r²SCAN gives the (100) LaRhGe3 surface in I4mm, #107 (thickness t = 4.4 Å) a work function of 4.2 eV.
PET-MAD-S 1.6 (machine-learned potential) predicts that Ga4SbP3 in P-43m has a cell volume per atom of 22 Å^3/atom.
GGA-PBEsol predicts that ordered In0.75Al0.25P in Amm2, #38 has a harmonic mean of the directional hole effective masses of 0.191 mₑ.
GGA-PBEsol gives a Ti atom occupying an Al lattice site (site 3 of 3) in ordered Al0.5Ga0.5N in P3m1, #156 (with 8.33% titanium) a lattice parameter a of 3.160 Å, a lattice parameter c of 15.30 Å, a mean dopant–neighbour distance over the 4 closest atoms of 1.977 Å and a ΔV_atom/V_atom of 0.903 %.